formula  system  functional  remark  net s spin on the atom (in its PAW sphere) [electrons]  net p spin on the atom (in its PAW sphere) [electrons]  net d spin on the atom (in its PAW sphere) [electrons]
low-density a-InGaZnO4 (ρ = 4.75 g/cm³)  In atom (neighbours O at 2.02, 2.15, 2.17, 2.22 and 2.45 Å; H at 2.08 Å; nearest metal Ga at 2.97 Å; 2.08 Å from the defect) at interstitial H (charge 0; as H on metal; nearest metals Zn at 1.6 Å, In at 2.1 Å, Zn at 3.2 Å, In at 3.5 Å and Ga at 3.6 Å)  LAK on r2SCAN geometries  a learned potential made the glass; the structure isn't a minimum in HSE06; this form is never the stable one in HSE06  -0.008  0.000  0.015